crystal  symmetry  experiment  functional  result
Hf4Ni4Al2SbAs  I-4, tetragonal  -  PET-OMat-S (machine-learned potential)  arithmetic mean of the Voigt and Reuss shear moduli 81.97 GPa; VRH-averaged elastic modulus E 205.5 GPa; frequency of the highest optical mode at Γ in the computed cell 324.7 cm⁻¹; energy of mixing ΔE_mix (reference states: Hf2Ni2AlSb and Hf2Ni2AlAs, both in space group I-42d) 7.617 meV per atom; Poisson's ratio (Hill) 0.254; longitudinal wave velocity of the polycrystalline aggregate 5.112 km/s
barium titanium oxide (Ba6TiO8)  Fm-3m, cubic  -  SevenNet-l3i5+D3(BJ) (machine-learned potential)  arithmetic mean of the Voigt and Reuss shear moduli 41.60 GPa; VRH-averaged elastic modulus E 105.5 GPa; elastic stiffness coefficient c11 137.2 GPa; elastic stiffness coefficient c12 44.72 GPa; elastic stiffness coefficient c44 38.78 GPa; frequency of the highest optical mode at Γ in the computed cell 519.0 cm⁻¹
magnesium platinum silicide (MgPt2Si2)  C2/m, monoclinic  -  MACE-MPA-0 (machine-learned potential)  arithmetic mean of the Voigt and Reuss shear moduli 54.93 GPa; VRH-averaged elastic modulus E 146.3 GPa; Poisson's ratio (Hill) 0.332; longitudinal wave velocity of the polycrystalline aggregate 4.832 km/s; polycrystalline transverse sound velocity 2.423 km/s; Debye temperature from elastic constants 316.5 K
intermetallic Ni6GaAl5  Cmmm, orthorhombic  -  MACE-MPA-0 (machine-learned potential)  arithmetic mean of the Voigt and Reuss shear moduli 63.37 GPa; VRH-averaged elastic modulus E 169.0 GPa; Poisson's ratio (Hill) 0.333; longitudinal wave velocity of the polycrystalline aggregate 6.300 km/s; polycrystalline transverse sound velocity 3.150 km/s; Debye temperature from elastic constants 458.7 K
Pt7Cu4  P-1  -  PET-OMAD-S (machine-learned potential)  arithmetic mean of the Voigt and Reuss shear moduli 61.78 GPa; VRH-averaged elastic modulus E 169.4 GPa; Poisson's ratio (Hill) 0.371; longitudinal wave velocity of the polycrystalline aggregate 4.123 km/s; polycrystalline transverse sound velocity 1.869 km/s; Debye temperature from elastic constants 261.4 K
lanthanum yttrium tin nitride (La2Y4Sn3N2)  I-4m2, tetragonal  -  SevenNet-0 (machine-learned potential)  arithmetic mean of the Voigt and Reuss shear moduli 18.51 GPa; VRH-averaged elastic modulus E 50.40 GPa; frequency of the highest optical mode at Γ in the computed cell 446.1 cm⁻¹; energy of mixing ΔE_mix (reference states: La6Sn3N2 and Y6Sn3N2, both in space group I4/mmm) 28.11 meV per atom; Poisson's ratio (Hill) 0.362; longitudinal wave velocity of the polycrystalline aggregate 3.856 km/s
Ga4BAs4Sb  R3m, rhombohedral  -  PBEsol  arithmetic mean of the Voigt and Reuss shear moduli 39.36 GPa; VRH-averaged elastic modulus E 99.38 GPa; elastic stiffness coefficient c11 119.7 GPa; elastic stiffness coefficient c12 45.63 GPa; elastic stiffness coefficient c13 36.11 GPa; elastic stiffness coefficient c33 154.0 GPa
B8C4Se3S  C2, monoclinic  -  MACE-MPA-0 (machine-learned potential)  arithmetic mean of the Voigt and Reuss shear moduli 124.8 GPa; VRH-averaged elastic modulus E 310.3 GPa; frequency of the highest optical mode at Γ in the computed cell 794.3 cm⁻¹; energy of mixing ΔE_mix (reference states: B2CS and B2CSe, both in space group I-42d) 5.612 meV per atom; Poisson's ratio (Hill) 0.243; longitudinal wave velocity of the polycrystalline aggregate 9.375 km/s
Zr5Se3S  Cm, monoclinic  -  MACE-MPA-0 (machine-learned potential)  arithmetic mean of the Voigt and Reuss shear moduli 39.06 GPa; VRH-averaged elastic modulus E 101.1 GPa; frequency of the highest optical mode at Γ in the computed cell 253.8 cm⁻¹; energy of mixing ΔE_mix (reference states: Zr5Se4 and Zr5S4, both in space group I4/m) 7.502 meV per atom; Poisson's ratio (Hill) 0.294; longitudinal wave velocity of the polycrystalline aggregate 4.690 km/s
Cs2SnCl2At2  I4/mmm, tetragonal  -  PET-MAD-S 1.6 (machine-learned potential)  arithmetic mean of the Voigt and Reuss shear moduli 8.40 GPa; VRH-averaged elastic modulus E 21.06 GPa; elastic stiffness coefficient c11 29.74 GPa; elastic stiffness coefficient c12 11.12 GPa; elastic stiffness coefficient c13 4.18 GPa; elastic stiffness coefficient c33 29.93 GPa
intermetallic NbAuAl  I4mm, tetragonal  -  PET-MAD-S 1.6 (machine-learned potential)  arithmetic mean of the Voigt and Reuss shear moduli 52.62 GPa; VRH-averaged elastic modulus E 141.0 GPa; elastic stiffness coefficient c11 238.9 GPa; elastic stiffness coefficient c12 95.56 GPa; elastic stiffness coefficient c13 122.4 GPa; elastic stiffness coefficient c33 169.0 GPa
reidite (ZrSiO4)  I41/a, tetragonal  ZrSiO4 (zircon, I41/amd): shear modulus = 108.92 GPa (single crystal, 298 K, Hill average from single-crystal elastic constants, ultrasonic pulse), Young's modulus = 207 GPa (ceramic, 5-15% porosity)  N12  arithmetic mean of the Voigt and Reuss shear moduli 112.9 GPa; VRH-averaged elastic modulus E 293.9 GPa; elastic stiffness coefficient c11 449.6 GPa; elastic stiffness coefficient c12 198.6 GPa; elastic stiffness coefficient c13 155.8 GPa; elastic stiffness coefficient c33 333.8 GPa